DFT results

We ran Tersoff (force field) on Ge₂Si [C2/m, monoclinic] and found that its volume is 22 Å³ per atom.
When CoPtCu [P3m1, trigonal] (under biaxial strain of +3% in the (0001) plane) is calculated with EAM (force field), the energy relative to the unstrained cell is 19.90 meV/atom and the mean in-plane stress, positive in tension is 8.176 GPa.
When vacancy-ordered double perovskite Rb2TeCl6 [Fm-3m] (-1.2% biaxial strain in the (001) plane) is calculated with GLLB-SC, the electron effective mass is 0.77 electron masses.
When GaTaC₂ [P6₃mc, hexagonal] is calculated with PBEsol, the electron effective mass is 0.58 electron masses.
We ran LDA on Sr2TiSnO6 [P4mm] and found that its volume is 12 Å³ per atom.
When PbCd5S2Se4 [Cm] (-1.5% uniaxial strain along [010]) is calculated with PBEsol (remark: doubtful), the hole mass (harmonic mean over directions) is 0.872 m_e.
When Ba₃LaTaAl₃O₁₂ [Amm2, orthorhombic] is calculated with vdW-DF-C09, the formation energy is -3.4 eV per atom.
When NbSiC₂ [P6₃mc, hexagonal] is calculated with PET-MAD-S 1.6 (machine-learned potential), the lowest optical phonon at the zone centre (negative if imaginary) is 93.46 cm⁻¹.
When ScBa₂TaO₆ [Pmm2, orthorhombic] is calculated with MACE-MPA-0 (machine-learned potential) (remark: without LO-TO splitting), the highest zone-center phonon is 734 cm⁻¹.
We ran PBE on Ga₂O₃ (gallium(III) oxide) [P-3m1, trigonal] (remark: doubtful: it relaxed to a cell whose proportions differ from the given one's by over 8%) and found that its electron effective mass is 0.32 electron masses. As measured, Ga2O3 (β, C2/m) has an electron mass of 0.28 m_e (isotropic average, n-type, optical Hall effect).
When MnBi₂Se₂Te₂ [R3m, rhombohedral] (under biaxial strain of +2% in the (0001) plane) is calculated with r2SCAN+rVV10, the largest spin moment on one atom is 4.388 μB.
We ran HSE06 on zinc-blende GaAs [F-43m] and found that its calculated band gap is 1.3 eV. In experiments on it, the band gap is 1.4 eV (zincblende).
We ran SevenNet-l3i5 (machine-learned potential) on PdCo₃Ge₂Si₂ [Pm, monoclinic] (remark: doubtful: it relaxed to a cell whose proportions differ from the given one's by over 8%) and found that its volume is 13 Å³ per atom.
We ran LDA on a sheet of GeBi₂STe₃ and found that its lattice constant a is 4.143 Å, its mean distance to the nearest neighbour is 2.884 Å, its height between the outermost atoms is 10.51 Å, its shortest distance from Ge to its first shell of neighbours is 2.775 Å and its longest distance from Ge to its first shell of neighbours is 2.980 Å.
We ran r2SCAN+D4 on LaGaO₃ (lanthanum gallate) [Imma, orthorhombic] (under biaxial strain of +0.75% in the (010) plane) and found that its energy relative to the unstrained cell is 1.374 meV/atom and its mean in-plane stress, positive in tension is 2.479 GPa.
When cristobalite-type boron phosphate [I-4, tetragonal] (under biaxial strain of -0.8% in the (001) plane) is calculated with PBEsol, the strain normal to the (001) plane is 0.438 %.